First-principles data

## Pd1 Sr2 Zn3 (No. 69)
r²SCAN results
volume-normalized absorption cross section of a small nanosphere in water (400–700 nm): 30 μm²/μm³
volume-normalized absorption cross section of a small nanosphere in water (700–1350 nm): 8.1 μm²/μm³

## Bi3 Pd2 Sr2 (No. 63)
r2SCAN+rVV10 results
formation energy: -0.70 eV/atom

## Au4 Pd5 Ti1 (No. 12)
r²SCAN results
optical dielectric constant (real part, 633 nm): -14
ε2 at 633 nm: 24

## As1 C2 Zr3 (No. 194)
r²SCAN results
centre of gravity of the occupied As 4p states with respect to the Fermi energy: -2.98 eV